Calculated properties

With r²SCAN, we obtain for gamma-Li2BeSiO4 (at a temperature of 300 K) a cutoff frequency for 50% of the phonon heat transport in 100 nm grains of 118 cm⁻¹ and a cutoff frequency for 90% of the phonon heat transport in 100 nm grains of 322 cm⁻¹. With r²SCAN+U, we obtain for MnZr4(PO4)6 in R-3 (at 300 K) a cutoff frequency for 50% of the phonon heat transport in 100 nm grains of 63 cm⁻¹ and a cutoff frequency for 90% of the phonon heat transport in 100 nm grains of 258 cm⁻¹. Calculations on BaCaMg2Si2 in P-3m1 (at a temperature of 300 K) with r²SCAN yield a cutoff frequency for 50% of the phonon heat transport in 100 nm grains of 74 cm⁻¹ and a cutoff frequency for 90% of the phonon heat transport in 100 nm grains of 242 cm⁻¹. With r²SCAN+U, we obtain for FeB2O4 in P-1 (at a temperature of 600 K) a cutoff frequency for 50% of the phonon heat transport in 100 nm grains of 184 cm⁻¹ and a cutoff frequency for 90% of the phonon heat transport in 100 nm grains of 694 cm⁻¹. With r²SCAN, we obtain for Ba3La2(CO3)5F2 in C2/m (at a temperature of 300 K) a cutoff frequency for 50% of the phonon heat transport in 100 nm grains of 42 cm⁻¹ and a cutoff frequency for 90% of the phonon heat transport in 100 nm grains of 160 cm⁻¹. With r²SCAN+rVV10, we obtain for Al2GeTe in I-42d (at a temperature of 300 K) a cutoff frequency for 50% of the phonon heat transport in 100 nm grains of 66 cm⁻¹ and a cutoff frequency for 90% of the phonon heat transport in 100 nm grains of 114 cm⁻¹. Calculations on RuAsO4 in I41md (at a temperature of 300 K) with r²SCAN yield a cutoff frequency for 50% of the phonon heat transport in 100 nm grains of 122 cm⁻¹ and a cutoff frequency for 90% of the phonon heat transport in 100 nm grains of 293 cm⁻¹. With r²SCAN+U, we obtain for CrVMo2O6 in R3 (at a temperature of 600 K) a cutoff frequency for 50% of the phonon heat transport in 100 nm grains of 110 cm⁻¹ and a cutoff frequency for 90% of the phonon heat transport in 100 nm grains of 251 cm⁻¹. With r²SCAN+rVV10, we obtain for CaYBiSe4 in P2/m (at a temperature of 300 K) a cutoff frequency for 50% of the phonon heat transport in 100 nm grains of 61 cm⁻¹ and a cutoff frequency for 90% of the phonon heat transport in 100 nm grains of 155 cm⁻¹. With r²SCAN, we obtain for Cu2ZnGeSe2S2 in Fmm2 (at 600 K) a cutoff frequency for 50% of the phonon heat transport in 100 nm grains of 47 cm⁻¹ and a cutoff frequency for 90% of the phonon heat transport in 100 nm grains of 98 cm⁻¹. Calculations on MgTiTeO6 in P-31c (at a temperature of 600 K) with r²SCAN yield a cutoff frequency for 50% of the phonon heat transport in 100 nm grains of 85 cm⁻¹ and a cutoff frequency for 90% of the phonon heat transport in 100 nm grains of 275 cm⁻¹. Calculations on BeP2 in P41212 (at a temperature of 600 K) with r²SCAN yield a cutoff frequency for 50% of the phonon heat transport in 100 nm grains of 122 cm⁻¹ and a cutoff frequency for 90% of the phonon heat transport in 100 nm grains of 193 cm⁻¹. Calculations on Cu2CdSiTeSe3 in Cm (at a temperature of 300 K) with r²SCAN yield a cutoff frequency for 50% of the phonon heat transport in 100 nm grains of 35 cm⁻¹ and a cutoff frequency for 90% of the phonon heat transport in 100 nm grains of 77 cm⁻¹. Calculations on InNbO4 in C2/m (at 300 K) with r²SCAN yield a cutoff frequency for 50% of the phonon heat transport in 100 nm grains of 91 cm⁻¹ and a cutoff frequency for 90% of the phonon heat transport in 100 nm grains of 338 cm⁻¹. With r²SCAN, we obtain for GdCuO2 in P63/mmc (at a temperature of 300 K) a cutoff frequency for 50% of the phonon heat transport in 100 nm grains of 62 cm⁻¹ and a cutoff frequency for 90% of the phonon heat transport in 100 nm grains of 154 cm⁻¹. Calculations on black sodalite (Na4Al3Si3O12) (at a temperature of 300 K) with r²SCAN yield a cutoff frequency for 50% of the phonon heat transport in 100 nm grains of 58 cm⁻¹ and a cutoff frequency for 90% of the phonon heat transport in 100 nm grains of 276 cm⁻¹.